Computed values

Calculations on Ge substituting for Ga (Ge_{Ga}) in 3C-gallium phosphide (1-in-16 replacement) with rSCAN yield a calculated largest energy gap near the Fermi level of 1.350 eV and a calculated HOMO-LUMO gap of 0.000 eV. Experimentally, GaP (F-43m) has a band gap of 2.24 eV (p-type).